DFT results

Task: estimate the r²SCAN+rVV10 result for an Al atom (in C3H7AlO; bonded to O, and to 3 O of the surface) of the adsorbed product of the step O-H* + O-AlMe(OiPr)* → (O)2Al(OiPr)* + CH4 (earlier: AlMe2(OiPr) monomer binds at O-H and loses Me as CH4) on surface-hydroxylated (0001) α-Al2O3 (areal density of bridging OH = 15.3 nm⁻²) (coverage 0.73 per nm²) (remark: the product may have lower forms).
Answer: length of the Al–O bond 1.69 Å, shortest Al–O bond length to the surface 1.74 Å, longest Al–O bond length to the surface 1.85 Å and height above the topmost non-hydrogen atom of the adsorbate-free surface 1.0 Å